formula  symmetry  case  theory  remark  result
Y₂ZnO₄  C2/m  (100)-oriented surface, top layer O, then O and Y  r2SCAN  -  computed gap at face 3.54 eV
Rb2Ag3Cl8  P4/mmm  -  r²SCAN+rVV10  -  exfoliation energy 12.3 meV/Å²; exfoliation energy 23 meV/atom; exfoliation energy from a better stacking 30.4 meV/Å²; layer states at Fermi level 0.21 per eV per atom; layer work function 6.75 eV
Rb₂AgNbS₄  Fddd  vacancy on the S sublattice (V_S), in the growth regime where the defect forms most readily  r²SCAN+rVV10 with HSE06 band edges  further charges may be stable  formation energy with Fermi level at valence band top (charge +2) 2.21 eV; formation energy with Fermi level at valence band top (charge +1) 1.65 eV; formation energy with Fermi level at valence band top (charge 0) 2.71 eV
monoclinic HfO₂  -  C incorporated on the O sublattice next to Sn incorporated on the Hf sublattice (C_O–Sn_Hf)  PBE0  -  binding energy (positive if they attract) (C_O(+4) + Sn_Hf(0) → C_O–Sn_Hf(+4)) 0.68 eV; binding energy (positive if they attract) (C_O(+2) + Sn_Hf(0) → C_O–Sn_Hf(+2)) 1.31 eV; binding energy (positive if they attract) (C_O(-2) + Sn_Hf(0) → C_O–Sn_Hf(-2)) 0.96 eV